Computed values

## G-phase Ti6Ni16Ge7
DFT-PBE results
length of lattice vector a: 11.38 angstrom
measured: a = 11.47 Å (Mg6Cu16Si7 type)

## Cu1 Ga1 In1 O4 (space group R3m), +2% strain applied along the [0001] axis
DFT-PBEsol results
length of lattice vector a: 3.356 angstrom
lattice parameter c: 25.05 angstrom
mass density: 6.365 g/cm3
mean NN distance: 1.983 angstrom
shortest In nearest-neighbour distance: 2.177 angstrom
largest In–ligand distance in the first coordination shell: 2.240 angstrom

## Hf1 Nb1 O8 Zr2 (space group P-4m2), ε_biax = -3% in the (110) plane
DFT-PBEsol results
length of lattice vector a: 3.539 angstrom
lattice parameter c: 9.914 angstrom
mass density: 7.790 g/cm3
mean NN distance: 2.063 angstrom
shortest Zr nearest-neighbour distance: 2.072 angstrom
largest Zr–ligand distance in the first coordination shell: 2.074 angstrom

## Nb2 O10 Ta1 V1 (space group Pm), -0.5% strain applied along the [100] axis
DFT-PBEsol results
length of lattice vector a: 3.905 angstrom
lattice constant b: 3.774 angstrom
lattice parameter c: 12.66 angstrom
mass density: 5.139 g/cm3
mean NN distance: 1.829 angstrom
shortest Ta nearest-neighbour distance: 1.867 angstrom

## Al1 Ga1 In2 N4 (space group P3m1), ordering with P3m1 symmetry, 40% of pairs unlike
DFT-PBEsol results
length of lattice vector a: 3.330 angstrom
lattice parameter c: 10.95 angstrom
mass density: 6.037 g/cm3
mean NN distance: 1.973 angstrom

## Cd1 Mg1 Te2 (space group P3m1), -1.5% strain applied along the [11-20] axis
DFT (LDA) results
length of lattice vector a: 4.536 angstrom
lattice parameter c: 7.418 angstrom
mass density: 4.980 g/cm3
mean NN distance: 2.763 angstrom
shortest Cd nearest-neighbour distance: 2.777 angstrom
largest Cd–ligand distance in the first coordination shell: 2.783 angstrom

## In1 N3 Sc2 (space group P-3m1), ε_biax = +2% in the (0001) plane
DFT (LDA) results
length of lattice vector a: 3.255 angstrom
lattice parameter c: 7.610 angstrom
mass density: 5.867 g/cm3
mean NN distance: 2.249 angstrom
shortest N nearest-neighbour distance: 2.230 angstrom
largest N–ligand distance in the first coordination shell: 2.309 angstrom

## As3 Ga4 Sb1 (space group Amm2)
DFT-PBEsol results
length of lattice vector a: 4.086 angstrom
lattice constant b: 8.181 angstrom
lattice parameter c: 11.56 angstrom
mass density: 5.376 g/cm3
mean NN distance: 2.475 angstrom